Computed values

1. aqueous-phase scission of the silicon–germanium bond in SiH(GeH<sub>3</sub>)F-GeH<sub>3</sub> (a molecular model for SiGe) by HF, plus 3 explicit H2O, etchant conc. 1 M, proceeding associatively: PBE0-D3(BJ)/SMD//B3LYP-D4 (remark: this method missed its lab check) ΔG(separated reactants → product complex) at 25 °C -44.2 kJ/mol
2. amorphous SiO2 with 4.1 OH per nm², reaction O-H* + HfCp2Me2 → O-Hf(C5H5)2Me* + CH4 (HfCp2Me2 = bis(cyclopentadienyl)dimethylhafnium) at a full inhibitor layer of trimethoxy(propyl)silane (bound by Si(nPr)(OMe)3 + H* → SiC5H13O2* + CH4O; 2.8 per nm²), less one molecule per cell,, 1.45 nm² cell, gas at 10 Pa: transition-state theory on r²SCAN+rVV10 (remark: not checked against measurements; one patch of a glass that a learned potential made; the slab has a lower form; with estimated vibrations) log10(k<sub>des</sub>/s⁻¹) of the gaseous product at 250 °C 10.4, log10 of the reactive sticking probability at 250 °C -8.3